1. CsLaLuF7 in Amm2: PBEsol ε(0) 9.9
2. MgZn5S3Se3 in P3m1: PBEsol ε(0) 9.3
3. MgSc2GeN4 in I-42m: r2SCAN+D3(BJ) ε(0) 10.7
4. Mg6TiO8 in Fm-3m: PBEsol ε(0) 12.8
5. CaMgC3 in Pmn21: PBEsol ε(0) 12.8
6. Ca2LaTaO6 in R-3: r2SCAN+D3(BJ)-ATM ε(0) 28.6 [experimental value: Ca2LaTaO6 (P21/c): static permittivity = 23 (ceramic, at microwave frequency)]
7. BaBiSbO6 in P312: PBEsol ε(0) 11.2
8. BeZn3Se3Te in R3m: PBEsol (remark: doubtful) ε(0) 10.3
9. CsKRb2Mg4P4 in I4mm, (100) in-plane biaxial strain of +1%: PBEsol ε(0) 11.7
10. Bi2VSbO8 in I-4: r2SCAN ε(0) 49.2
11. LiTaRuSi in F-43m: PBEsol ε(0) 36.0
12. Sr4Sb2O in I4mm, (001) in-plane biaxial strain of +2.4%: PBEsol (remark: doubtful: two programs disagree under PBEsol) ε(0) 35.5
13. CaSnF6 in Fm-3m: PBEsol ε(0) 4.8
14. InGaSc2N4 in R3m, at the lattice parameters of InGaAl2N4: PBEsol ε(0) 11.4
15. Rb2TeBr4I2 in C2/m: r2SCAN ε(0) 8.1
16. BaSr2Al4O9 in R-3m: PBEsol ε(0) 16.5
17. Sr2AuO2Cl in R-3m, at the lattice parameters of Sr2AuO2Br: PBEsol ε(0) 9.5
18. Mg2AgInSe4 in I-42m, +1.5% biaxial strain in (100), no Poisson relaxation: PBEsol (remark: doubtful) ε(0) 9.5
19. InGaZnO4 in R3m, -1.5% uniaxial strain along [11-20]: r2SCAN ε(0) 10.5
20. KSrRhH6 in F-43m, +2% biaxial strain in the (110) plane: r2SCAN+D3(BJ)-ATM ε(0) 8.0
21. BiMoN3 in Pmc21: PBEsol (remark: doubtful) ε(0) 62.1
22. Sr2AlAsO6 in Fm-3m, uniaxial [111] strain of +1%: PBEsol (remark: doubtful) ε(0) 18.5
23. CsAlS2 in C2/c: PBEsol ε(0) 7.9
24. ramsdellite TiO2 in Pnma: PBEsol ε(0) 63.7 [experimental value: TiO2 (rutile, P42/mnm): static permittivity = 100 (static)]
25. Be2Cd2ZnHgS6 in Cm, +2.25% shear strain between [100] and [010]: r2SCAN ε(0) 10.9
26. SrSnWO6 in P312: r2SCAN ε(0) 15.3
27. SrMg5Sb4 in P-3m1: PBEsol (remark: doubtful) ε(0) 21.8
28. CsGaCl3 in P-1: PBEsol ε(0) 5.8
29. Cs2SeI4 in I4/mmm, (001) in-plane biaxial strain of +1.5%: PBEsol ε(0) 7.1
30. PbS in P21/m, pressure: 1.5 GPa: PBEsol (remark: doubtful) ε(0) 34.0 [experimental value: PbS (Fm-3m) at ambient pressure: static permittivity = 170]
31. TiGeSi2O8 in Immm, (001) in-plane biaxial strain of +1.6%: r2SCAN+D3(BJ) ε(0) 21.8
32. CaHSCl in P63mc: r2SCAN ε(0) 5.1